First-principles data

LAK run on AlAs, (001) in-plane biaxial strain of -3% finished: minimum optical phonon frequency ω_min at the Γ point (imaginary modes negative) = 374.4 1/cm
PBE+D3(BJ) run on beta-MgCl2 finished: minimum optical phonon frequency ω_min at the Γ point (imaginary modes negative) = 159.2 1/cm, ε∞ (isotropic average) = 2.876, orientationally averaged refractive index in the long-wavelength limit = 1.696, linear birefringence (e-ray index minus o-ray index) = -0.074; vs observed: MgCl2 (chloromagnesite): refractive index = 1.675 (at 589 nm, anisotropic crystal)
rVV10 run on MoSTe (R3m, rhombohedral), uniaxial strain ∥ [1-100]: -1% finished: minimum optical phonon frequency ω_min at the Γ point (imaginary modes negative) = 152.6 1/cm
DFT-LDA run on AlGaNP (P3m1, trigonal) finished: minimum optical phonon frequency ω_min at the Γ point (imaginary modes negative) = 117.2 1/cm
DFT (PBEsol) run on GeBi2Te4, 2D sheet finished: minimum optical phonon frequency ω_min at the Γ point (imaginary modes negative) = 29.43 1/cm
r2SCAN meta-GGA run on RhPb (P63/mmc), on the lattice of RhSn finished: minimum optical phonon frequency ω_min at the Γ point (imaginary modes negative) = 122.7 1/cm
SevenNet-l3i5 (machine-learned potential) run on Pd2CaAs2 (I4/mmm, tetragonal), (001) in-plane biaxial strain of +2% finished: minimum optical phonon frequency ω_min at the Γ point (imaginary modes negative) = -38.83 1/cm
PET-MAD-S 1.6 (machine-learned potential) run on B1 ZrN, ε_biax = +2.4% in the (001) plane, all other strains zero finished: minimum optical phonon frequency ω_min at the Γ point (imaginary modes negative) = 413.9 1/cm
rSCAN run on GeSe, 2D sheet finished: minimum optical phonon frequency ω_min at the Γ point (imaginary modes negative) = 189.9 1/cm
MACE-MPA-0 (machine-learned potential) run on Al7Ni3 (Im-3m, cubic) finished: minimum optical phonon frequency ω_min at the Γ point (imaginary modes negative) = 57.58 1/cm
EAM (force field) run on MoW2 (Fmmm, orthorhombic) finished: minimum optical phonon frequency ω_min at the Γ point (imaginary modes negative) = 115.8 1/cm
DFT (PBEsol) run on InN, (0001) in-plane biaxial strain of -0.75% finished: minimum optical phonon frequency ω_min at the Γ point (imaginary modes negative) = 82.24 1/cm
SevenNet-l3i5 (machine-learned potential) run on In5NAs4 (Cm, monoclinic) finished: minimum optical phonon frequency ω_min at the Γ point (imaginary modes negative) = 50.33 1/cm
GFN1-xTB (tight binding) run on SnTi2WS8 (C2/m, monoclinic) finished: minimum optical phonon frequency ω_min at the Γ point (imaginary modes negative) = -84.61 1/cm
DFT (PBEsol) run on Si2GeSn (R3m, rhombohedral) finished: minimum optical phonon frequency ω_min at the Γ point (imaginary modes negative) = 58.76 1/cm
non-SCC DFTB (tight binding) run on low quartz (SiO2), (0001) in-plane biaxial strain of -1% finished: minimum optical phonon frequency ω_min at the Γ point (imaginary modes negative) = 115.8 1/cm
PBEsol+D3(BJ) run on Ag2S (Fm-3m, cubic), using the Na2S cell parameters (remark: doubtful) finished: minimum optical phonon frequency ω_min at the Γ point (imaginary modes negative) = -77.18 1/cm
MACE-MPA-0 (machine-learned potential) run on FeSi-type OsSi, (111) in-plane biaxial strain of +2% finished: minimum optical phonon frequency ω_min at the Γ point (imaginary modes negative) = 112.0 1/cm
PBE+D4 run on AlGa (R-3m, rhombohedral) (remark: doubtful: the k-mesh, or the interpolation on it, may be too coarse) finished: minimum optical phonon frequency ω_min at the Γ point (imaginary modes negative) = 98.16 1/cm
SevenNet-l3i5 (machine-learned potential) run on SnRuZrMg (F-43m, cubic) finished: minimum optical phonon frequency ω_min at the Γ point (imaginary modes negative) = -74.16 1/cm
DFT (PBEsol) run on Ti2RuCu (P4mm) finished: minimum optical phonon frequency ω_min at the Γ point (imaginary modes negative) = 152.2 1/cm
DFT (PBE) run on Ta2S5 (C2/m, monoclinic) finished: minimum optical phonon frequency ω_min at the Γ point (imaginary modes negative) = -79.48 1/cm
DFT (PBEsol) run on Ti2GeO6 (C222, orthorhombic), uniaxial strain ∥ [100]: +2.4% finished: minimum optical phonon frequency ω_min at the Γ point (imaginary modes negative) = -32.32 1/cm, ε∞ (isotropic average) = 3.238, orientationally averaged refractive index in the long-wavelength limit = 1.800
DFT-LDA run on Al2GaInN4 (I-4, tetragonal), uniaxial strain ∥ [100]: +2.4% finished: minimum optical phonon frequency ω_min at the Γ point (imaginary modes negative) = 179.8 1/cm, ε∞ (isotropic average) = 5.545, orientationally averaged refractive index in the long-wavelength limit = 2.355
PET-OMat-S (machine-learned potential) run on YSc2Ga2N5 (R3m) finished: minimum optical phonon frequency ω_min at the Γ point (imaginary modes negative) = 62.09 1/cm
CHGNet 0.3.0 (machine-learned potential) run on WC-type TaN, (0001) in-plane biaxial strain of +1% finished: minimum optical phonon frequency ω_min at the Γ point (imaginary modes negative) = 383.2 1/cm
DFT (PBE) run on Sc3Al2GaN6 (R3) finished: minimum optical phonon frequency ω_min at the Γ point (imaginary modes negative) = 131.4 1/cm, ε∞ (isotropic average) = 6.093, orientationally averaged refractive index in the long-wavelength limit = 2.469, linear birefringence (e-ray index minus o-ray index) = -0.015
PET-OMat-S (machine-learned potential) run on La2InAl2Sb (Imm2) finished: minimum optical phonon frequency ω_min at the Γ point (imaginary modes negative) = -61.84 1/cm
DFT (PBE) run on Au2AgN (P4/mmm, tetragonal), ε_biax = +1% in the (001) plane, all other strains zero finished: minimum optical phonon frequency ω_min at the Γ point (imaginary modes negative) = -27.61 1/cm
PET-MAD-S 1.6+D3(BJ) (machine-learned potential) run on γ-InSe (R3m, rhombohedral), uniaxial strain ∥ [11-20]: +2.25% finished: minimum optical phonon frequency ω_min at the Γ point (imaginary modes negative) = 36.13 1/cm
SevenNet-0 (machine-learned potential) run on In6P5As (C222) finished: minimum optical phonon frequency ω_min at the Γ point (imaginary modes negative) = 62.26 1/cm
SevenNet-0 (machine-learned potential) run on La2VCrO6 (P4/mmm) finished: minimum optical phonon frequency ω_min at the Γ point (imaginary modes negative) = -86.24 1/cm